First-principles data

crystal & space group & theory & bulk modulus B_0 [GPa] \\
\hline
Ga2HfTeSe3 & P3m1 & r2SCAN+rVV10 & 31 \\
Ni2GeMoRe2O14 & P-31c & r2SCAN+U+rVV10 & 64 \\
magnesium zirconium telluride (Mg2ZrTe4) & P2/m & r2SCAN+rVV10 & 44 \\
Cs2Hf4Sb4ON & P4/mmm & DFT-r2SCAN & 43 \\
beryllium cadmium tin arsenide (BeCdSn2As4) & I-42m & r2SCAN+rVV10 & 65 \\
KSr7Al4Nb4O24 & P-43m & DFT-r2SCAN & 182 \\
BiSbTe3 & P2/m & r2SCAN+rVV10 & 30 \\
Cs5SbTe4O4F26 & P1 & DFT-r2SCAN & 14 \\
Hf-Pd-Al-Sn compound Hf6Pd8Al3Sn3 & P-4m2 & DFT-r2SCAN & 144 \\
W-Os-Ir compound WOsIr2 & P2/m & DFT-PBEsol & 384 \\
Ti-Mo-Tc compound Ti4Mo2Tc3 & P-3m1 & DFT-r2SCAN & 208 \\
Pd4S & P-421c & DFT-r2SCAN & 157 \\